Computed values

Cr(Ga) in zinc-blende GaAs (uncharged, 3 unpaired e⁻) was studied in r2SCAN + T-matrix and Boltzmann transport (remark: this method missed its lab check; leaves out scattering by the defect's spin or reorientation; rough, as its electronic state depends on the k-points), where its κ_lat(300 K) at a defect concentration of 1×10¹⁷ cm⁻³ equals 42.0 W m⁻¹ K⁻¹, its phononic thermal conductivity at 300 K with 1 × 10¹⁸ defects per cubic centimeter equals 39.1 W m⁻¹ K⁻¹, its kL (300 K, defect conc. 1e19 cm⁻³) equals 31.0 W m⁻¹ K⁻¹, its κph (T = 300 K, N_def = 1 × 10²⁰ cm⁻³) equals 17.0 W m⁻¹ K⁻¹ and its lattice thermal conductivity at 300 K for a defect concentration of 1 × 10²¹ cm⁻³ equals 5.42 W m⁻¹ K⁻¹. A Zn atom (neighbours O at 2.03 and 2.11 Å; H at 1.58 Å; nearest metal Zn at 2.48 Å; 1.58 Å from the defect) at an O vacancy with one H 2.6 Å away (charge -1; as H on metal; the missing O was bonded to 1 Ga and 3 Zn; the metals nearest to the vacant site are Ga at 1.5 Å, Zn at 1.7 Å, Zn at 1.8 Å, Zn at 3.0 Å and Ga at 3.3 Å) in a-In–Ga–Zn–O with cation ratio In:Ga:Zn = 1:3:2 was studied in HSE06 on r2SCAN geometries (remark: such values missed their lab check; a learned potential made the glass; metals trap two of the electrons, and in HSE06 such forms are almost never as stable as charge +1), where its ⁶⁷Zn quadrupolar coupling constant C_Q equals -25.6 MHz and its η (EFG) equals 0.56. An ordered monolayer of the amine C10H6F17N (R-NH2 → RNH2*, R = 1H,1H,2H,2H-perfluorodecyl) on unmodified copper (110) (molecules packed at 3.19 per nm², 2 to a cell) was studied in BEEF-vdW on rev-vdW-DF2 geometries (remark: this kind of calculation missed its lab check; such changes were mostly too negative; a thicker slab binds a little more weakly), where its ΔWF upon coating equals -1.01 eV. Within r2SCAN on r2SCAN+rVV10 geometries, a Cl atom (in Cl5Si2; bonded to Si; Cl-Si 2.04 Å; one of 2 alike) of the adsorbed product of the step O-H* + Si2Cl6 → O-Si(SiCl3)Cl2* + HCl (SiCl3 = trichlorosilyl) on hydroxylated monoclinic HfO2(001) surface (7.6 bridging OH/nm²) (surface coverage 0.95 nm⁻²) (remark: the product may have lower forms) is found to have an initial-state Bader charge of Cl (no core hole) of -0.73 e, a Bader charge on core-ionised Cl, counting the hole's positive charge of 0.02 e, a number of electrons gained by the adsorbate on core-hole formation from Bader analysis, which overestimates the charge transfer of 0.16 and a spread of the Cl 2p3/2 initial-state shifts across like atoms (highest minus lowest) of 0.21 eV. Within r2SCAN+rVV10, the band of the O-H stretch of hydrogen-bonded OH bonded to Ga and In (one mode per cell) at the reacting site before the step O-H* + WF6 → O-WF5* + HF on amorphous InGaZnO4 with 6.9 OH/nm² (cell area 1.2 nm²) (remark: such values missed their lab check in r2SCAN+rVV10; one small patch, and a learned potential made the glass; rough for a hydrogen-bonded group) is found to have a Morse estimate of the anharmonic vibrational wave number of 3111 cm-1. The reaction Si-H* + SiH3(NiPr2) → Si-SiH3* + HNiPr2 (ligand exchange on a hydrogen-ended surface) on Si(110), with one H on each top Si atom (1.25 nm² cell) was studied in transition-state theory on ωB97M-V//r2SCAN+rVV10 (remark: not checked against measurements), where its log k (base 10, s⁻¹) referenced to the adsorbed state, T = 100 °C equals -6.1, its log k (base 10, s⁻¹) referenced to the adsorbed state, T = 200 °C equals -2.3, its log k (base 10, s⁻¹) referenced to the adsorbed state, T = 300 °C equals 0.2 and its log k (base 10, s⁻¹) referenced to the adsorbed state, T = 400 °C equals 2.0. an N vacancy with added S near the interface of SiO2 on the polar faces of GaN (1.3 Å into the GaN from interface 1, the Ga face, (0001), of GaN against SiO2) was studied in DFT (r2SCAN) (remark: one site in one model; the defect moves or rebonds away from this site; includes a wider rearrangement of the stack; a lower state of another sort isn't counted; its rebonding leaves an atom further out short of a bond; not checked against measurements), where its Eb vs. free S atom (EF = EV of GaN, positive when bound) equals 2.71 eV and its Eb vs. free S atom (EF = Ev + Eg/2 in GaN, > 0 if bound) equals 5.07 eV. Within hybrid DFT (HSE06), Mg(Si)–F(i) in 4H-SiC [P63mc] (4H polytype, charge +1, spin 1, on the quasi-cubic site of Si, about Cs symmetry, nucleus: Si with 4 C at 1.85 to 1.95 Å and 1 Mg at 2.58 Å, 1.87 Å from the atom with the most spin, mean of 2 alike) is found to have a spin-up minus spin-down electron count in the atom's Voronoi cell of 0.009 electrons, a s contribution to the site's PAW-sphere spin magnetisation of -0.003 electrons, a p contribution to the site's PAW-sphere spin magnetisation of -0.006 electrons and an atomic d spin population ρd (PAW sphere) of 0.013 electrons. Within HSE06 at r2SCAN's lattice, O(F)–v(F) in cubic CaF2 (charge -1, C2v symmetry, local vibrational mode: the highest of 3) is found to have a harmonic frequency ω of 481 cm-1. Within DD-PBE0 on HSE06 geometries, Co(Zr) in baddeleyite (ZrO2) (charge 0, spin 5/2, about C1 symmetry, nucleus: Co with 6 O at 1.84 to 2.15 Å, part of the defect and with the most spin) (remark: not checked against measurements) is found to have a cobalt-59 electric quadrupole coupling constant eQV_zz/h of 150 MHz. Within RPBE//r2SCAN+rVV10, the reaction Hf(C2H5)4* → Hf vacancy + Hf(C2H5)4(g) at a top Hf atom (originally bonded to 6 F) on HfF4(-111) surface (1.78 nm² surface cell) (remark: not checked against measurements) is found to have an etch product desorption energy of -0.73 eV. diffusion of the interstitial H along the coincidence interface of Si-terminated CoSi2(111) with N-terminated WC-type TaN(0001) (7:12 heterointerface supercell, azimuthal angle 10.9°, misfit strain of -2.2% and -2.2% accommodated in TaN) was studied in DFT (PBEsol) (remark: the same calculation in r2SCAN missed its lab check; an idealized interface; a lower structure may exist; the clean interface may be only metastable), where its segregation energy relative to the same defect in bulk CoSi2 (negative = favourable) equals -0.78 eV. Within HISS, Ga(Al)–H(i) in α-Al2O3 (total magnetic moment 1 μB for q = 0 and 0 μB for q = -1) (remark: one charge is never the lowest (negative U); such values missed their lab check) is found to have a Franck–Condon relaxation energy in charge state 0 after a vertical transition from charge state -1 of 2.36 eV, a Huang–Rhys S of the final charge state 0 after a vertical transition at the geometry of charge state -1 of 50, an energy of the effective phonon mode at charge 0, 1D configuration coordinate for the 0/-1 transition of 42 meV, a Franck–Condon relaxation energy in charge state -1 after a vertical transition from charge state 0 of 2.50 eV, a Huang–Rhys S of the final charge state -1 after a vertical transition at the geometry of charge state 0 of 50 and an energy of the effective phonon mode at charge -1, 1D configuration coordinate for the 0/-1 transition of 45 meV. oxygen-vacancy–fluorine complex near the interface of an amorphous ZrO2 film on amorphous Al2O3 (d_int = 0.1 Å (in a-Al2O3, from interface #1)) was studied in TASK (remark: one site in one model; a metastable level in HSE06; the defect moves or rebonds away from this site; includes a wider rearrangement of the stack; the same calculation in HSE06 missed its lab check), where its E(+1/0) − EV, with EV of amorphous ZrO2 equals 4.20 eV. Within optB88-vdW//rev-vdW-DF2, the reaction CH3CH(CH3)OH* → CH3CH(CH2)OH* + H* on Rh(111) precovered with 9.9 F per nm² (1.01 nm² cell) (remark: the same calculation in rev-vdW-DF2 missed its lab check on clean surfaces' barriers; any barrier to entering the layer is left out) is found to have a transition-state energy referenced to the vapour-phase reactant of -0.83 eV. Within hybrid DFT (HSE06), Li(Ga)–v(O) in beta-Ga2O3 [C2/m] (charge +2, spin 1, on the Ga site with 4 O at a mean 1.84 Å and the O site with 3 Ga at a mean 1.91 Å, about Cs symmetry, nucleus: Ga with 4 O at 1.82 to 1.86 Å, 3.3 Å from the atom with the most spin) (remark: the isotropic part lacks core polarization) is found to have a smallest-magnitude principal value of the ⁶⁹Ga hyperfine tensor of -19.6 MHz, a gallium-69 hyperfine parameter along the principal axis of second-strongest coupling of -20.8 MHz and a ⁶⁹Ga A-tensor eigenvalue of largest magnitude of -20.9 MHz.